DFT results

[r2SCAN ΔSCF on r2SCAN+rVV10 geometries] Ta2O5 (amorphous, 4.7 surface OH per nm²), C atom (in C6H15O3Ti; bonded to H, O and 2 C; one of 2 alike) of the adsorbed product of the step O-Ti(OiPr)3* + H2O → O-Ti(OH)(OiPr)2* + iPrOH (earlier: Ti(OiPr)4 binds at O-H and loses OiPr as iPrOH), θ = 0.79 nm⁻² (remark: not checked against measurements; one small patch, and a learned potential made the glass; the surface is metastable, as it has a lower form; the product may have lower forms): core-level C 1s binding-energy shift (relative to C bonded to H, O and 2 C in gaseous Ti(OiPr)4) = -0.93 eV, initial-state part of the C 1s shift (relative to C bonded to H, O and 2 C in gaseous Ti(OiPr)4) = 0.00 eV, final-state (screening) part of the C 1s shift (relative to C bonded to H, O and 2 C in gaseous Ti(OiPr)4) = -0.93 eV
[r2SCAN ΔSCF on r2SCAN+rVV10 geometries] (101) surface of α-cristobalite SiO2 with a single-silanol density of 4.9 nm⁻², C atom (in C4H12NO3Si; bonded to 3 H and N; one of 2 alike) of the adsorbed product of the step O-SiMe2(NMe2)* + O3 → O-SiMe(NMe2)(OOOMe)* (earlier: SiMe2(NMe2)2 binds at O-H and loses NMe2 as HNMe2), θ = 0.61 nm⁻² (remark: not checked against measurements; the product may have lower forms): ΔBE(C 1s) relative to C bonded to 3 H and 1 N in Me2Si(NMe2)2(g) = 0.03 eV, initial-state component of the C 1s chemical shift with respect to C with one N and 3 H neighbours in bis(dimethylamino)dimethylsilane vapour = 0.64 eV, ΔE_final(C 1s) (screening part of the BE shift, vs C bonded to 3 H and N in gas-phase SiMe2(NMe2)2) = -0.61 eV
[RPBE ΔSCF on r2SCAN+rVV10 geometries] clean Ru(0001), C atom (bonded to 3 H and C; one of 3 alike) of intact adsorbed dicobalt hexacarbonyl tert-butylacetylene, θ = 0.63 nm⁻² (remark: not checked against measurements; partly dissociated, with a bond stretched by over 18%; a charge-transfer final state, so the main line may lie higher): core-level C 1s binding-energy shift (relative to C bonded to 3 H and C in gaseous CCTBA, after adding the adsorbate-free surface's work function) = -1.52 eV
[r2SCAN ΔSCF on r2SCAN+rVV10 geometries] clean Cu(111), C atom (bonded to 2 H, N and C; one of 2 alike) of intact adsorbed SiH3(NEt2), θ = 1.14 nm⁻² (remark: not checked against measurements): core-level C 1s binding-energy shift (relative to C bonded to 2 H, N and C in gaseous SiH3(NEt2), after adding the adsorbate-free surface's work function) = -0.85 eV, initial-state part of the C 1s shift (relative to C bonded to 2 H, N and C in gaseous SiH3(NEt2), after adding the adsorbate-free surface's work function) = 1.29 eV, final-state (screening) part of the C 1s shift (relative to C bonded to 2 H, N and C in gaseous SiH3(NEt2), after adding the adsorbate-free surface's work function) = -2.14 eV
[PBEsol ΔSCF on r2SCAN+rVV10 geometries] bare monoclinic-phase HfO2 (001) substrate, C atom (in CH3; bonded to 3 H, and to 2 Hf of the surface) of reacted AlMe2(OiPr) (split into C4H10AlO (on Hf and O) and CH3 (on Hf)), θ = 0.95 nm⁻² (remark: not checked against measurements; the surface is metastable, as it has a lower form; other products may be lower): C 1s core-level shift with respect to C bound to 3 H and Al in gaseous dimethylaluminum isopropoxide = -0.86 eV
[r2SCAN ΔSCF on r2SCAN+rVV10 geometries] hydroxylated hexagonal La2O3(0001) (10.0 OH/nm²), C atom (bonded to O and 2 C) of intact adsorbed acetylacetone (enol), θ = 0.83 nm⁻² (remark: not checked against measurements; one of several forms of this termination; the surface is metastable, as it has a lower form; at best metastable, as a reacted form is lower; a bond of the surface opens; a little less sure, as it converged slowly): C 1s XPS chemical shift with respect to the C atom of gaseous acetylacetone that is bonded to O and 2 C and lies 1.31, 1.38 and 1.49 Å from its non-hydrogen neighbours = -2.90 eV, final-state (screening) part of the C 1s shift (relative to C bonded to O and 2 C in gaseous Hacac, 1.31, 1.38 and 1.49 Å from its heavy neighbours) = -1.25 eV
[PBEsol ΔSCF on r2SCAN+rVV10 geometries] pristine AlN (10-10) facet, C atom (in C12H10Co2O6; bonded to O and Co, and to N of the surface; one of 2 alike) of reacted dicobalt hexacarbonyl tert-butylacetylene (rearranged), θ = 0.59 nm⁻² (remark: not checked against measurements; other products may be lower; less sure, as electrons probably drifted into a level that the hole pulls down): core-level C 1s binding-energy shift (relative to C bonded to O and Co in gaseous CCTBA, a mean over 6 such atoms) = -1.20 eV
[HSE06 ΔSCF on r2SCAN+rVV10 geometries] pristine InP (110) facet, C atom (bonded to O and 2 C; one of 2 alike) of intact adsorbed acetylacetone (enol), θ = 0.68 nm⁻² (remark: not checked against measurements; less sure, as electrons probably drifted into a level that the hole pulls down): core-level C 1s binding-energy shift relative to C bonded to O and 2 C in gaseous Hacac, C-O 1.25 Å, C-C 1.43 to 1.50 Å = -0.82 eV
[r2SCAN ΔSCF on r2SCAN+rVV10 geometries] (0001)-oriented β-Si3N4 with surface concentrations of 6.0 × 10¹⁴ OH/cm² and 6.0 × 10¹⁴ NH/cm², C atom (in C12H33HfN4; bonded to 3 H and N; C-N 1.48 Å) of reacted Hf(NEtMe)4 (turned into C12H33HfN4 (with H from the slab, on O)), θ = 0.67 nm⁻² (remark: not checked against measurements; the surface is metastable, as it has a lower form; other products may be lower): core-level C 1s binding-energy shift relative to C bonded to 3 H and N in gaseous Hf(NEtMe)4, a mean over 4 such atoms = 0.90 eV, initial-state part of the C 1s shift relative to C bonded to 3 H and N in gaseous Hf(NEtMe)4, a mean over 4 such atoms = 1.68 eV, final-state part of the C 1s binding-energy shift vs. the mean of 4 C atoms bonded to 3 H and N in gas-phase Hf(NEtMe)4 = -0.78 eV
[PBEsol ΔSCF on r2SCAN+rVV10 geometries] chlorinated α-Al2O3(0001) surface with 5.1 nm⁻² terminal Cl and 5.1 nm⁻² bridging OH, C atom (in C4H12NSi; bonded to 2 H, N and C; one of 2 alike) of the adsorbed product of the step O-H* + SiH2(NEt2)2 → O-SiH2(NEt2)* + HNEt2, θ = 0.73 nm⁻² (remark: not checked against measurements; the product may have lower forms): ΔEB C 1s (ref. C bonded to 2 H, N and C in gaseous BDEAS) = 0.48 eV
[RPBE ΔSCF on r2SCAN+rVV10 geometries] clean W(110), C atom (bonded to 3 H and S) of intact adsorbed MeSO3H, θ = 0.88 nm⁻² (remark: not checked against measurements; at best metastable, as a reacted form is lower): core-level C 1s binding-energy shift (relative to C bonded to 3 H and S in gaseous MeSO3H, after adding the adsorbate-free surface's work function) = -1.49 eV
[PBEsol ΔSCF on r2SCAN+rVV10 geometries] Mo(110), with half a layer of O in threefold hollows (2×1), C atom (bonded to 3 H and N; one of 2 alike) of intact adsorbed SiH3(NMe2), coverage 0.89 per nm² (remark: not checked against measurements; at best metastable, as a reacted form is lower; the hole is probably overscreened in this small cell): core-level C 1s binding-energy shift (relative to C bonded to 3 H and N in gaseous SiH3(NMe2), after adding the adsorbate-free surface's work function) = -0.71 eV
[PBEsol ΔSCF on r2SCAN+rVV10 geometries] clean Co(0001), C atom (bonded to 3 H and C) of intact adsorbed butanal, θ = 1.19 nm⁻² (remark: not checked against measurements; the hole is probably overscreened in this small cell; a charge-transfer final state, so the main line may lie higher): core-level C 1s binding-energy shift (relative to C bonded to 3 H and C in gaseous butanal, after adding the adsorbate-free surface's work function) = -0.35 eV
[r2SCAN ΔSCF on r2SCAN+rVV10 geometries] Ge(100)-(2×1), with one OH and one H on each dimer, and every OH on the same side of the row, C atom (in C6H18N3Zr; bonded to 3 H and N; one of 6 alike) of the adsorbed product of the step O-H* + Zr(NMe2)4 → O-Zr(NMe2)3* + HNMe2, coverage 0.78 per nm² (remark: not checked against measurements; the product may have lower forms): shift in C 1s binding energy from C bonded to 3 H and N in gas-phase Zr(NMe2)4 (mean over 8 atoms) = -0.53 eV, initial-state part of the C 1s shift (relative to C bonded to 3 H and N in gaseous Zr(NMe2)4, a mean over 8 such atoms) = 0.45 eV, final-state effect on the C 1s BE shift relative to C bonded to 3 H and N in gaseous Zr(NMe2)4, an average over 8 such atoms = -0.98 eV
[HSE06 ΔSCF on r2SCAN+rVV10 geometries] hydroxylated monoclinic ZrO2(-111), with 4.5 bridging OH per nm², C atom (bonded to 3 H and C; one of 2 alike) of intact adsorbed iPrOH, coverage 0.75 per nm² (remark: not checked against measurements; a bond of the surface opens): carbon 1s binding-energy shift relative to gas-phase (CH3)2CHOH C bonded to 3 H and C, averaged over 2 such atoms = -0.79 eV
[r2SCAN ΔSCF on r2SCAN+rVV10 geometries] clean Al(111), C atom (in C6H14N; bonded to H, N and 2 C; one of 2 alike) of the adsorbed product of the step SiH3(NiPr2) → SiH3* + NiPr2*, θ = 0.91 nm⁻² (remark: not checked against measurements; the product may have lower forms): core-level C 1s binding-energy shift (relative to C bonded to H, N and 2 C in gaseous SiH3(NiPr2), after adding the adsorbate-free surface's work function) = -1.82 eV, initial-state part of the C 1s shift (relative to C bonded to H, N and 2 C in gaseous SiH3(NiPr2), after adding the adsorbate-free surface's work function) = -0.04 eV, final-state (screening) part of the C 1s shift (relative to C bonded to H, N and 2 C in gaseous SiH3(NiPr2), after adding the adsorbate-free surface's work function) = -1.78 eV
[r2SCAN ΔSCF on r2SCAN+rVV10 geometries] bare C54-phase TiSi2(001), C atom (in CH3O; bonded to 3 H and O) of reacted SiMe3(OMe) (split into C3H9Si (on Si and Ti) and CH3O (on Ti)), θ = 0.64 nm⁻² (remark: not checked against measurements; the thin slab distorts; the surface is metastable, as it has a lower form; other products may be lower): core-level C 1s binding-energy shift (relative to C bonded to 3 H and O in gaseous SiMe3(OMe), after adding the adsorbate-free surface's work function) = -1.78 eV, initial-state part of the C 1s shift (relative to C bonded to 3 H and O in gaseous SiMe3(OMe), after adding the adsorbate-free surface's work function) = 0.32 eV, final-state (screening) part of the C 1s shift (relative to C bonded to 3 H and O in gaseous SiMe3(OMe), after adding the adsorbate-free surface's work function) = -2.10 eV
[PBEsol ΔSCF on r2SCAN geometries] 4H-SiC, substitutional Ca on the Si site, 4H polytype, charge -2, on the Si site with 4 C at 1.88 to 1.89 Å, atom: C with 3 Si at 1.79 to 1.80 Å and 1 Ca at 2.24 Å, 2.2 Å from the defect (remark: such values missed their lab check): C 1s core-level shift relative to the same site in the perfect crystal = -2.14 eV, C 1s core-level shift with respect to the site-averaged pristine bulk value = -2.17 eV
[PBEsol ΔSCF on r2SCAN geometries] Ti3AlC(001)/m-HfO2(001)/Ti3AlC(001) stack, C atom (bonded to 5 Ti at 2.02 to 2.12 Å and 1 La at 2.60 Å; bonded to the added La; 2.1 Å into the electrode from the electrode's outer plane) at La on Ti's site (0.5 Å outside the electrode's outer plane) in a stack (remark: atoms' shifts narrowly missed their lab check; one small model of the interface; atoms move off their sites; the stack's own moments are left out): C 1s core-level shift (CLS) referenced to the same atom in the defect-free cell = -0.15 eV, C 1s binding-energy shift excluding final-state screening, vs. the same atom with no defect = -0.11 eV, final-state term of ΔEB(C 1s) relative to the same atom in the defect-free model = -0.04 eV
[r2SCAN ΔSCF on r2SCAN+rVV10 geometries] pristine Cu2O (111) facet, C atom (bonded to H, N and C; one of 2 alike) of intact adsorbed pyridine, θ = 0.81 nm⁻² (remark: not checked against measurements; another termination may be more stable; the surface is metastable, as it has a lower form; includes a rearrangement of the slab; less sure, as electrons probably drifted into a level that the hole pulls down): C 1s binding energy shift with respect to C bonded to H, N and C in pyridine vapor = -0.09 eV, final-state (screening) part of the C 1s shift (relative to C bonded to H, N and C in gaseous pyridine) = -1.88 eV
[PBEsol ΔSCF on r2SCAN geometries] diamond (C), S-vacancy complex (Vac_C–S_C), charge 0, atom: C with 3 C at 1.51 to 1.57 Å and 1 S at 1.95 Å, 1.9 Å from the defect (remark: such values missed their lab check; one k-point can split like atoms by about 0.3 eV): C 1s core-level binding energy shift from the defect-free crystal = -0.79 eV
[RPBE ΔSCF on r2SCAN+rVV10 geometries] bare θ-TaN(0001), ending in Ta, C atom (in C5HF6O2; bonded to 3 F and C; one of 2 alike) of reacted hexafluoroacetylacetone (enol) (split into C5HF6O2 (on Ta) and H (on Ta)), θ = 1.12 nm⁻² (remark: not checked against measurements; the surface is metastable, as it has a lower form; other products may be lower): core-level C 1s binding-energy shift (relative to C bonded to 3 F and C in gaseous Hhfac, a mean over 2 such atoms, after adding the adsorbate-free surface's work function) = -2.33 eV
[all-electron r2SCAN ΔSCF on r2SCAN+rVV10 geometries] gaseous carbon tetrachloride (CCl4), C atom (bonded to 4 Cl), molecule in vacuo: shift in C 1s core ionisation energy relative to carbon attached to 4 H in CH4 gas = 5.83 eV
[r2SCAN ΔSCF on r2SCAN+rVV10 geometries] bare Si(100), with buckled dimers (p(2×2)), C atom (bonded to 3 H and N; one of 4 alike) of intact adsorbed Zr(NEtMe)4, coverage 0.42 per nm² (remark: not checked against measurements; partly dissociated, with a bond stretched by over 18%): C 1s BE shift relative to the average over 4 C atoms with 3 H and one N neighbor in free Zr(NEtMe)4 molecules = 0.12 eV, initial-state part of the C 1s shift (relative to C bonded to 3 H and N in gaseous Zr(NEtMe)4, a mean over 4 such atoms) = 1.26 eV, final-state (screening) part of the C 1s shift (relative to C bonded to 3 H and N in gaseous Zr(NEtMe)4, a mean over 4 such atoms) = -1.14 eV
[r2SCAN ΔSCF on r2SCAN+rVV10 geometries] (0001)-oriented wurtzite-phase ZnO, surface-hydroxylated to 5.6 bridging OH groups/nm², C atom (in C2H5Zn; bonded to 3 H and C) of reacted ZnEt2 (split into C2H5Zn (on O) and C2H5 (on Zn)), θ = 0.92 nm⁻² (remark: not checked against measurements; the slab has an unscreened polarization field; other products may be lower): core-level C 1s binding-energy shift relative to C bonded to 3 H and C in gaseous ZnEt2 = -2.29 eV, initial-state part of the C 1s shift (relative to C bonded to 3 H and C in gaseous ZnEt2) = -1.32 eV, final-state (screening) component of the C 1s core-level shift relative to C bonded to 3 H and one C neighbour in gaseous diethylzinc = -0.97 eV
[r2SCAN ΔSCF on r2SCAN+rVV10 geometries] clean Ir(111), C atom (in C2H5N; bonded to 3 H and N) of the adsorbed product of the step NMe2* → MeN=CH2* + H* (earlier: NMe2 is adsorbed alone), θ = 0.98 nm⁻² (remark: not checked against measurements; the product may have lower forms): core-level C 1s binding-energy shift (relative to C bonded to 3 H and N in gaseous HNMe2, after adding the adsorbate-free surface's work function) = -0.93 eV, initial-state part of the C 1s shift (relative to C bonded to 3 H and N in gaseous HNMe2, after adding the adsorbate-free surface's work function) = 1.71 eV, final-state (screening) part of the C 1s shift (relative to C bonded to 3 H and N in gaseous HNMe2, after adding the adsorbate-free surface's work function) = -2.64 eV
[r2SCAN ΔSCF on r2SCAN+rVV10 geometries] clean amorphous InGaZnO4, C atom (bonded to H, 2 C and Co; one of 5 alike) of intact adsorbed CoCp(CO)2, θ = 0.86 nm⁻² (remark: not checked against measurements; one small patch, and a learned potential made the glass; a bond of the surface opens): core-level C 1s binding-energy shift (relative to C bonded to H, 2 C and Co in gaseous CoCp(CO)2) = -0.03 eV, initial-state part of the C 1s shift (relative to C bonded to H, 2 C and Co in gaseous CoCp(CO)2) = 1.04 eV
[r2SCAN ΔSCF on r2SCAN+rVV10 geometries] bare rutile TiO2(110), C atom (in C2H6In; bonded to 3 H and In; one of 2 alike) of the adsorbed product of the step InMe3 → InMe2* + Me*, coverage 0.87 per nm² (remark: not checked against measurements; the product may have lower forms): EB(C 1s) − EB(C 1s, C bonded to 3 H and In in gas-phase InMe3) = 0.19 eV, initial-state C 1s chemical shift relative to C bonded to 3 H and In in gaseous trimethylindium (InMe3) = 1.37 eV, ΔEFS(C 1s) relative to C bonded to 3 H and In in gaseous InMe3 = -1.18 eV
[r2SCAN ΔSCF on r2SCAN+rVV10 geometries] pristine TiN (100) facet, C atom (in C2H6N; bonded to 3 H and N; one of 2 alike) of the adsorbed product of the step SiH(NMe2)3 → SiH(NMe2)2* + NMe2*, θ = 0.86 nm⁻² (remark: not checked against measurements; the program warned about the relaxation's electronic state; the product may have lower forms; the hole is probably overscreened in this small cell): C 1s CLS (ref.: C bonded to 3 H and N in SiH(NMe2)3 gas, WF of adsorbate-free surface added) = -2.37 eV, final-state (screening) part of the C 1s shift (relative to C bonded to 3 H and N in gaseous SiH(NMe2)3, after adding the adsorbate-free surface's work function) = -2.04 eV
[r2SCAN ΔSCF on HSE06 geometries] 4H-SiC(1-100) with an overlayer of SiO2, C atom (bonded to 1 C at 1.66 Å and 3 Si at 1.88 to 1.94 Å; bonded to the added C; 1.3 Å into the 4H-SiC from the interface) at C on Si's site (charge 0; 2.0 Å into the 4H-SiC from the interface) in a stack (remark: atoms' shifts narrowly missed their lab check; one small model of the interface): shift in the carbon 1s core-electron binding energy from its mean inside the pristine 4H-SiC = 0.70 eV
[PBEsol ΔSCF on r2SCAN+rVV10 geometries] clean Rh(111), C atom (bonded to 3 H and N; one of 8 alike) of intact adsorbed Zr(NMe2)4, θ = 1.01 nm⁻² (remark: not checked against measurements): core-level C 1s binding-energy shift (relative to C bonded to 3 H and N in gaseous Zr(NMe2)4, a mean over 8 such atoms, after adding the adsorbate-free surface's work function) = -0.33 eV